Simulation summary

Task: estimate the DFT (PBE) result for CoAg₂Cu intermetallic [No. 40] (+2% uniaxial deformation along [010], cell otherwise fixed).
Answer: magnetic moment 0.4 μB/atom